First-principles data

crystal  symmetry  system  functional  remark  result
BeZn2Te3  P3m1  (11-20) surface, 8.4 Å film  HSE06  -  IP 5.78 eV
ZrPd5In4  P4/mmm  (101) surface, 13.0 Å film  r2SCAN  -  surface formation energy 1.33 J m⁻²
BiGaSe₃  P2₁/m, No. 11  -  PBEsol  -  cell volume per atom 30.0 Å³/atom
ScZrTiAl  P4/nmm, No. 129  neutral point defect Zr_Ti, 32-atom cell, from the pure elements  r2SCAN+SOC  -  energy of formation 0.00 eV
InAlPAs  I212121  Se substituting for As, 1 in 10  r2SCAN  -  length of lattice vector a 5.800 Å; b lattice parameter 5.804 Å; lattice parameter c 11.53 Å; ⟨d⟩ from the doped site to its 4 NNs 2.637 Å; change in average atomic volume 0.540 %
Sc₃Au₂CuZn₃  P31m, No. 157  neutral point defect Sc_Au, 27-atom cell  r2SCAN+SOC  -  density of electronic states g(E) within roughly 0.4 eV on either side of the Fermi level 0.641 states/eV per atom
ordered Hf₀.₅Ti₀.₅Ge₂(010) slab  Amm2, No. 38  7.4 Å film  r2SCAN  -  workfunction 4.61 eV
Zr₄GeC₂S  P-6m2, No. 187  -  rMS-RPBEl  doubtful: it includes the strain energy of another functional's geometry  ΔE_f -1.14 eV/atom
Nb₂Se(100) slab  C2/m, No. 12  6.9 Å film  r2SCAN+SOC  doubtful  density of electronic states g(E) within roughly 0.2 eV on either side of the Fermi level 0.601 states/eV per atom
In₂AlAs₃  P1, No. 1  point defect Zn_In (site 1 of 4), 1 in 12  HSE06  -  calculated largest E_g near the Fermi energy 1.035 eV; calculated highest occupied to lowest unoccupied eigenvalue gap 0.000 eV
CuAu-ordered CuInS₂  -  point defect Bi_S, 1 in 16  PBEsol  doubtful: the moment doesn't fit the electron count, so bands are partly filled on this k-mesh  total magnetization of the cell 0.797 Bohr magnetons; largest atomic spin magnetic moment 0.135 Bohr magnetons
HfNiSi₃(010) slab  Cmmm, No. 65  10.1 Å film  HISS  -  density of electronic states g(E) within roughly 0.2 eV on either side of the Fermi level 0.339 states/eV per atom
Sc₃Au₂Ga₄(001) slab  C2/m, No. 12  21.9 Å film  r2SCAN+SOC  -  workfunction 4.13 eV
HgZn₂Te₃  Imm2, No. 44  -  LDA  -  polycrystalline transverse sound velocity 1.799 km/s; θ_D from elastic constants 194.4 K
DyCo₂Si₂  I4/mmm, No. 139  -  r2SCAN  -  density of electronic states g(E) within roughly 0.2 eV on either side of the Fermi level 0.588 states/eV per atom; spin polarization ratio near the Fermi energy -22.56 %; largest atomic spin magnetic moment 4.882 Bohr magnetons
matlockite-type YOCl(100) slab  -  9.7 Å film  HSE06@PBE  -  conduction band minimum below the vacuum level 1.33 eV